Calculated properties

Q: What does harmonic transition-state theory on r²SCAN+rVV10//rev-vdW-DF2 give for the surface reaction N2H4(ads) → NH2NH(ads) + H(ads) on Ir(211) precovered with 1.6 ethylcyclopentadienyl groups per nm² (surface cell area 1.82 nm²) (remark: the same calculation in rev-vdW-DF2 missed its lab check on clean surfaces' barriers)?
A: The log10 of the forward rate constant in s⁻¹ (200 °C) is 8.4, the log10 of the forward rate constant in s⁻¹ (300 °C) is 9.2, the log10 of the forward rate constant in s⁻¹ (400 °C) is 9.7 and the log10 of the backward rate constant in s⁻¹ (300 °C, per site at unit coverages) is 0.8.

Q: What does DD-PBE0 give for substitutional F on the O site in amorphous In-Ga-O (In:Ga = 3:1) (site: O, original bonds: O–Ga 1.81 Å, O–Ga 1.99 Å, O–In 2.10 Å) (remark: a learned potential made the glass; not checked against measurements; one site in one model)?
A: The Fermi level, counted upwards from the conduction band minimum, at which the ion takes two electrons and parts into a neutral O vacancy and a distant ion (charge +1) is 0.48 eV.

Q: What does r²SCAN+rVV10 give for the band of the wag of NH2 bonded to two Si (one mode per cell) at the reacting site after the step N-MoF5* + N2H4 → N-MoF4(NHNH2)* + HF (earlier: MoF6 binds at N-H and loses F as HF; one surface proton had also moved) on (0001)-oriented β-Si3N4 with 6.0 NH2 and 6.0 NH surface species per nm² (cell area 1.5 nm²) (remark: not checked against measurements; the product may have lower forms)?
A: The infrared intensity (per cell, field normal to the surface) is 4.8 km/mol.

Task: estimate the PBE0-D3(BJ)/SMD//B3LYP-D4 result for acetolysis of the Si-N bond of the silicon nitride cluster model Si(NHSiH3)2(OH)-NHSiH3 by acetic acid in aqueous solution (3 additional explicit water molecules, 1 M etchant, associative mechanism) (remark: this method missed its lab check; the change with temperature is unreliable; ωB97M-V's Si-N barriers are far below those from measured etch rates).
Answer: log10 of the Eyring rate per bond in s⁻¹ (80 °C, 1 mol/L of etchant) 2.9

Q: What does binary-encounter-Bethe (BEB) theory on G0W0 levels//ωB97X-D3(BJ) give for gaseous ReH2 (name: rhenium dihydride) (remark: not checked against measurements; a ground state's spin is unsure)?
A: The total electron-impact ionization cross section at 70 eV is 7.27 Å², the total electron-impact ionization cross section at 100 eV is 6.86 Å², the total electron-impact ionization cross section at 200 eV is 5.27 Å², the total electron-impact ionization cross section at 500 eV is 3.04 Å² and the total electron-impact ionization cross section at 1000 eV is 1.83 Å².

Task: estimate the r²SCAN+rVV10 result for ZrCl4 on α-cristobalite SiO2 (101) with 4.9 Si-H groups per square nanometre (molecular adsorption, coverage 0.61 nm⁻²).
Answer: deformation energy of the surface 0.09 eV, deformation energy of the adsorbate 0.32 eV, interaction energy of the deformed adsorbate and surface -0.81 eV, nonlocal dispersion term of the adsorption energy -0.36 eV, zero-point energy change on adsorption 0.02 eV and highest harmonic wavenumber of the adsorbate 409 cm-1

Task: estimate the harmonic transition-state theory on r²SCAN+rVV10//rev-vdW-DF2 result for the reaction Al(acac)(CH3)2* → Al(CH3)2* + acac* on Ni(111) (acac: acetylacetonate) (remark: the same calculation in rev-vdW-DF2 missed its lab check on barriers; DFT didn't follow the whole path).
Answer: log10 of the backward rate constant in s⁻¹ (300 °C, per site at unit coverages) 12.8 and log10 of the reaction probability per collision from the gas (300 °C) 0.0

Q: What does r²SCAN give for the recoil ejection of H from the surface of clean Si(100)-p(2×2) (buckled dimers) + 6.8 HBr/nm² (T = 0 K, cell area A = 1.18 nm², outward recoil ⊥ surface, H bound to 1 surface Si, height −1.61 Å relative to the topmost atom) (remark: this method missed its lab check on differences between elements' cohesive energies)?
A: The frozen-atom removal energy (to take neutral H far away with every atom frozen) is 3.63 eV.

Q: What does r²SCAN on r²SCAN+rVV10 geometries give for a surface Ga atom (bonded to 3 As, and to O of the adsorbate; 0.5 Å below the adsorbate-free surface's top heavy atom; one of 2 alike) beside intact adsorbed O2 on clean GaAs(110) (θ = 0.74 nm⁻²) (remark: a bond of the surface opens)?
A: The Bader charge of Ga (ground state) is 0.83 e, the Bader charge of Ga (with the core hole, counting its charge) is 0.79 e and the range of the initial-state Ga 2p3/2 shifts over the like atoms (highest less lowest) is 0.07 eV.

Task: estimate the HSE06 (partly with r²SCAN force constants) + T-matrix and Boltzmann transport result for a F interstitial (F_i) in zinc-blende aluminum arsenide (charge state -1, free-carrier scattering neglected, defect concentration 1 × 10²⁰ cm⁻³) (remark: the same calculation in r2SCAN missed its lab check on dopants that give free carriers; the defect's scattering is probably a little low).
Answer: reduction of the lattice thermal conductivity at 300 K 56 % and added thermal resistivity at 300 K 13 m K/kW

Q: What does PBEsol give for randomly distributed Si_Al substitutional defects in copper dialuminide (CuAl2) [I4/mcm] (4% of Al sites, equivalent to 2.9 per 100 total lattice sites)?
A: The shortest distance from Si to the nearest Si is 3.24 Å, the shortest distance from Si to the nearest Cu is 2.47 Å, the shortest distance from Si to the nearest Al is 2.55 Å, the shortest distance from Cu to the nearest Cu is 2.37 Å, the shortest distance from Cu to the nearest Al is 2.50 Å and the shortest distance from Al to the nearest Al is 2.68 Å.

Task: estimate the HSE06 on r²SCAN+rVV10 geometries result for yttrium-doped Hf0.5Zr0.5O2 in the polar Pca2_1 phase, Y on 12.5% of cation sites with compensating V_O on 3.12% of O sites ((111) thin film, in-plane biaxial strain 0%, one Hf14Zr14Y4O62 quasirandom supercell, homogeneous ferroelectric switching along the Pbcm path in which O²⁻ penetrates the cation planes) (remark: not checked against measurements).
Answer: switching barrier 194.6 meV per formula unit

Task: estimate the HSE06 on r²SCAN geometries result for BP (F-43m) with C replacing 1.56% of the B atoms (6.7×10²⁰ cm⁻³) (periodically repeated neutral dopants, lattice constants fixed at the undoped r2SCAN values, no SOC) (remark: not checked against measurements).
Answer: number of free electrons per dopant 1 and calculated band gap of the undoped host 1.964 eV

Q: What does HSE06 give for a Fe dopant on a Ga site next to a H interstitial (Fe_Ga–H_i) in beta-gallium oxide [C2/m] (Ga site with O coordination number 6 and average bond distance 2.00 Å, supercell moment 5 μB for charge +1, 4 μB for charge 0, metastable atomic arrangement for charge +1) (remark: such energies were too low in their lab check)?
A: The vertical emission energy if radiative (electron capture at charge +1) is 0.17 eV and the vertical photoionization energy (electron release from charge 0) is 2.16 eV.

Task: estimate the TASK result for an O dangling bond (backed by one Si) near the interface of SiO2 on 3C-SiC(001) (z = 3.6 Å into amorphous SiO2, with z = 0 at interface 1) (remark: one site in one model; shallow levels aren't counted; its depth differs with its charge).
Answer: stable charge with the Fermi level at the VBM of 3C-SiC 0.00 e and stable charge with the Fermi level at the CBM of 3C-SiC -1 e

Task: estimate the rev-vdW-DF2 result for the reaction Zr(CH3O)(MeCp)2(CH3)(g) + 3 Al(CH3)3(g) → ZrAl3(s) + 7/3 cyclo[C(CH2)CHCHCHCH](g) + CO(g) + 1/2 H2(g) + 8 CH4(g) (remark: this method missed its lab check, putting depositions too far uphill).
Answer: electronic reaction energy 1.85 eV, reaction free energy with each gas at 1 bar (200 °C) -2.46 eV, reaction free energy with each gas at 1 bar (300 °C) -3.29 eV and reaction free energy with each gas at 1 bar (400 °C) -4.09 eV